Simulation summary

| compound | space group | method | band gap by PBE0 [eV] |
|---|---|---|---|
| ZrGe2O6 | Pbcn | PBE0 | 5.56 |
| CoTi2O2(PO4)2 | P2_1/c | PBE0 | 4.82 |